- rhombohedral Na₂Nb₃S₆ [R32], uniaxially strained by +2% along [0001], zero transverse strain: PET-MAD-S 1.6 (machine-learned potential) elastic strain energy 2.344 meV/atom, axial stress under uniaxial loading (tensile positive) 1.858 GPa
- orthorhombic Rb₂Pd₃Te₄ [Fddd], +1% [100] uniaxial strain: MACE-MPA-0 (machine-learned potential) elastic strain energy 0.155 meV/atom, axial stress under uniaxial loading (tensile positive) 0.157 GPa
- monoclinic Hf₂CN [C2], (001) biaxial strain, ε_∥ = +2.25%, ε_⊥ = 0: PET-OMAD-S (machine-learned potential) elastic strain energy 20.68 meV/atom, mean in-plane stress σ_∥ (positive = tensile) 11.99 GPa
- TaCu [R-3m], +0.75% biaxial strain in the (0001) plane: PBEsol (remark: doubtful) elastic strain energy 1.657 meV/atom